First-principles data

[PBEsol] Ga2Ni2Ca, (100)-oriented film, about 8 Å thick, with Sr for the outermost Ca: mean nearest-neighbour distance = 2.449 Å, separation of the outermost nuclei along the surface normal = 6.476 Å, distance from a substituted site to the nearest host atom in the film = 3.107 Å
[r2SCAN] Ta4W5 [P-3m1], (10-10) surface, 11.7 Å film: mean nearest-neighbour distance = 2.668 Å, vertical distance between the film's topmost and bottommost nuclei = 10.25 Å, minimum interatomic distance = 2.513 Å